First-principles data

HSE06 on r2SCAN geometries run on a-In–Ga–Zn–O with cation ratio In:Ga:Zn = 3:2:1, In atom (bonded to 6 O at 2.11 to 2.44 Å), pristine, quenched model 5 (remark: such values missed their lab check, which had only other elements; a learned potential made the glass) finished: quadrupole coupling C_Q of ¹¹⁵In = 230 MHz
HSE06 on r2SCAN geometries run on a-InGaO (In:Ga = 3:1), In atom (bonded to 6 O at 2.10 to 2.27 Å), pristine, quenched model 5 (remark: such values missed their lab check, which had only other elements; a learned potential made the glass) finished: quadrupole coupling C_Q of ¹¹⁵In = 212 MHz